Calculated properties

gas-phase DEA reaction SnClBr3 + e⁻ → SnBr3⁻ + Cl / r2SCAN-D4//ωB97X-D3(BJ) (remark: not checked against measurements) / thermochemical threshold at 0 K -0.51 eV
gas-phase dissociative ionization e⁻ + BuPO3H2 → nBu + PO(OH)2⁺ + 2 e⁻, parent molecule: butylphosphonic acid / ωB97M-V//ωB97X-D3(BJ) (remark: not checked against measurements) / thermochemical threshold at 0 K 11.95 eV
the gas-phase dissociative ionization e⁻ + AsH2(OEt) → AsH(OEt)⁺ + H + 2 e⁻ / PBE0-D3(BJ)//ωB97X-D3(BJ) (remark: not checked against measurements) / thermochemical threshold at 0 K 10.71 eV
gas-phase dissociative electron attachment e⁻ + MoCp2F → MoCp2 + F⁻ / ωB97M-V//ωB97X-D3(BJ) (remark: not checked against measurements) / thermochemical threshold at 0 K 1.15 eV
gas-phase ion-pair formation e⁻ + Cu(acac)(C2H4) → Cu(acac)⁻ + C2H4⁺ + e⁻, acac: acetylacetonato / r2SCAN-D4//ωB97X-D3(BJ) (remark: not checked against measurements) / thermochemical threshold at 0 K 11.67 eV
the gas-phase dissociative ionization e⁻ + PH2(OH) → PH(OH) + H⁺ + 2 e⁻ / r2SCAN-D4//ωB97X-D3(BJ) (remark: not checked against measurements) / thermochemical threshold at 0 K 16.71 eV
electron-induced loss of a singly charged bromine cation from gas-phase MnBr(CO)3 leaving neutral Mn(CO)3 and 2 free electrons / r2SCAN-D4//ωB97X-D3(BJ) (remark: not checked against measurements) / thermochemical threshold at 0 K 15.61 eV
gas-phase dissociative ionization e⁻ + i-C4H10 → iPr⁺ + CH3 + 2 e⁻, parent molecule: isobutane / ωB97M-V//ωB97X-D3(BJ) / thermochemical threshold at 0 K 10.93 eV
dissociative electron attachment to gas-phase Ni(C2H4) giving Ni⁻ + C2H4 / ωB97M-V//ωB97X-D3(BJ) (remark: not checked against measurements; unsure, as CCSD(T) disagrees) / thermochemical threshold at 0 K 0.00 eV
gas-phase dissociative electron attachment e⁻ + In(allyl)Me → InMe + allyl⁻ / PBE0-D3(BJ)//ωB97X-D3(BJ) (remark: not checked against measurements) / thermochemical threshold at 0 K 0.14 eV
the gas-phase dissociative electron attachment e⁻ + InBrI → InBr + I⁻ / PBE0-D3(BJ)//ωB97X-D3(BJ) (remark: not checked against measurements) / thermochemical threshold at 0 K -1.95 eV
electron-attachment-induced cleavage of vapor-phase SiF2(NiPr2) into neutral SiF(NiPr2) and the atomic fluorine anion / B2GP-PLYP-D3(BJ)//ωB97X-D3(BJ) (remark: not checked against measurements) / thermochemical threshold at 0 K 1.15 eV
electron-induced loss of a singly charged chlorine cation from gas-phase SiCl2(CO) leaving neutral SiCl(CO) and 2 free electrons / r2SCAN-D4//ωB97X-D3(BJ) (remark: not checked against measurements) / thermochemical threshold at 0 K 16.47 eV
electron-impact ion-pair formation from gas-phase In(OH) giving In⁺ + OH⁻ / CCSD(T)//ωB97X-D3(BJ) (remark: not checked against measurements) / thermochemical threshold at 0 K 8.02 eV
electron-impact ion-pair formation from gas-phase TaO(NH2)3 giving Ta(NH2)3⁺ and O⁻ / CCSD(T)//ωB97X-D3(BJ) (remark: not checked against measurements) / thermochemical threshold at 0 K 12.68 eV
gas-phase DEA reaction MnOF2 + e⁻ → MnF2⁻ + O / PBE0-D3(BJ)//ωB97X-D3(BJ) (remark: not checked against measurements) / thermochemical threshold at 0 K 1.56 eV
dissociative (e,2e) reaction of gas-phase CI yielding C⁺ and atomic I / ωB97M-V//ωB97X-D3(BJ) (remark: not checked against measurements) / thermochemical threshold at 0 K 13.86 eV
the gas-phase dissociative ionization e⁻ + HfCl(NMe2) → HfCl⁺ + NMe2 + 2 e⁻ / CCSD(T)//ωB97X-D3(BJ) (remark: not checked against measurements; the spin-orbit correction may lower a closed shell slightly too much) / thermochemical threshold at 0 K 11.26 eV
gas-phase dissociative electron attachment e⁻ + TiCpBr → TiCp + Br⁻ / PBE0-D3(BJ)//ωB97X-D3(BJ) (remark: not checked against measurements; a ground state's spin is unsure) / thermochemical threshold at 0 K 1.58 eV
electron-induced loss of a singly charged fluorine cation from gas-phase ZrOF2 leaving neutral ZrOF and 2 free electrons / r2SCAN-D4//ωB97X-D3(BJ) (remark: not checked against measurements) / thermochemical threshold at 0 K 23.98 eV
gas-phase ion-pair formation e⁻ + ZrF4(NCMe) → ZrF3(NCMe)⁺ + F⁻ + e⁻, NCMe: acetonitrile / r2SCAN-D4//ωB97X-D3(BJ) (remark: not checked against measurements) / thermochemical threshold at 0 K 8.94 eV
gas-phase DEA reaction RhFCl2 + e⁻ → RhCl2⁻ + F / B2GP-PLYP-D3(BJ)//ωB97X-D3(BJ) (remark: not checked against measurements) / thermochemical threshold at 0 K -0.54 eV
gas-phase DEA reaction SiH2Br + e⁻ → SiHBr⁻ + H / ωB97M-V//ωB97X-D3(BJ) (remark: not checked against measurements) / thermochemical threshold at 0 K 1.18 eV
electron-impact ion-pair formation from gas-phase GaH2Cl giving GaHCl⁺ and H⁻ / PBE0-D3(BJ)//ωB97X-D3(BJ) (remark: not checked against measurements) / thermochemical threshold at 0 K 10.16 eV
the gas-phase dissociative electron attachment e⁻ + MoO2(NMe2)2 → MoO(NMe2)2 + O⁻ / B2GP-PLYP-D3(BJ)//ωB97X-D3(BJ) (remark: not checked against measurements) / thermochemical threshold at 0 K 5.55 eV
gas-phase ion-pair formation e⁻ + HfCl2(OMe)2 → HfCl2(OMe)⁺ + OCH3⁻ + e⁻ / r2SCAN-D4//ωB97X-D3(BJ) (remark: not checked against measurements) / thermochemical threshold at 0 K 10.79 eV
gas-phase dissociative ionization e⁻ + TeMeBr → TeBr⁺ + CH3 + 2 e⁻ / PBE0-D3(BJ)//ωB97X-D3(BJ) (remark: not checked against measurements) / thermochemical threshold at 0 K 10.82 eV
gas-phase ion-pair formation e⁻ + Rh(acac)3 → Rh(acac)2⁺ + acac⁻ + e⁻, acac: acetylacetonato / r2SCAN-D4//ωB97X-D3(BJ) (remark: not checked against measurements; a ground state's spin is unsure) / thermochemical threshold at 0 K 7.62 eV
dissociative electron attachment to gas-phase MoO2Cl(NH2) forming NH2⁻ and MoO2Cl / PBE0-D3(BJ)//ωB97X-D3(BJ) (remark: not checked against measurements) / thermochemical threshold at 0 K 3.35 eV
gas-phase ion-pair formation e⁻ + GaEt3 → GaEt2⁺ + C2H5⁻ + e⁻ / PBE0-D3(BJ)//ωB97X-D3(BJ) (remark: not checked against measurements) / thermochemical threshold at 0 K 9.00 eV
gas-phase dissociative electron attachment e⁻ + SiHEt2 → SiEt2⁻ + H / B2GP-PLYP-D3(BJ)//ωB97X-D3(BJ) (remark: not checked against measurements) / thermochemical threshold at 0 K 2.29 eV
dissociative electron attachment to gas-phase RhO(OH)2 forming OH⁻ and RhO(OH) / B2GP-PLYP-D3(BJ)//ωB97X-D3(BJ) (remark: not checked against measurements) / thermochemical threshold at 0 K 1.39 eV